Crystal  Symmetry  Case  Method  DOS near EF (about ±0.2 eV) [states/eV per atom]  Spin polarization near EF [%]  Largest atomic spin magnetic moment [Bohr magnetons]
orthorhombic CoFe2Mn2 (010) surface  Fmmm, no. 69  7.9 Å thick  SOGGA  1.586  14.78  2.779